Simulation summary

r2SCAN meta-GGA predicts that 2Ha-TaSe2 (+1.2% axial strain in the [1-100] direction) has a mean density of states in a window of roughly ±0.2 eV centred on EF of 0.786 states/eV per atom.

optB88-vdW gives TaW3Cu2 [Cmmm] a mean density of states in a window of roughly ±0.2 eV centred on EF of 0.679 states/eV per atom.